cluster of 2 Ti atoms on freestanding single-layer MoS2 with one S vacancy per 16 top-layer S sites (lowest-energy structure found, unreacted with the surface) was studied in PBEsol (remark: the same calculation in r2SCAN+rVV10 missed its lab check; rests on an intact structure that is metastable against reacting with the surface; the flat form isn't level), where its energy per atom relative to the bulk metal equals 0.98 eV and its binding energy per atom against free atoms (positive if bound) equals 4.84 eV. Within r²SCAN+rVV10, Cu_2 on H-terminated Ge(100)-(2×1), one H per dimer atom (lowest-energy structure found, unreacted with the surface) (remark: this method missed its lab check; rests on an intact structure that is metastable against reacting with the surface) is found to have an energy per atom relative to the bulk metal of 1.72 eV and a binding energy per atom against free atoms (positive if bound) of 2.42 eV. an Rh cluster (n = 3) deposited on α-cristobalite SiO2(101) with 4.9 Q³ (single) silanols per nm² (lowest-energy structure found, unreacted with the surface) was studied in PBEsol (remark: the same calculation in r2SCAN+rVV10 missed its lab check; rests on an intact structure that is metastable against reacting with the surface), where its energy per atom relative to the bulk metal equals 3.54 eV and its binding energy per atom against free atoms (positive if bound) equals 3.13 eV. Within rev-vdW-DF2, a 4-atom Rh cluster on Si(111), with one CH3 on each top Si atom (lowest form found, unreacted with the surface) (remark: the same calculation in r2SCAN+rVV10 missed its lab check; rests on an intact structure that is metastable against reacting with the surface) is found to have an energy per atom relative to the bulk metal of 3.05 eV, a binding energy per atom against free atoms (positive if bound) of 3.06 eV and an energy to split into adsorbed clusters of 2 and 2 atoms of 2.27 eV.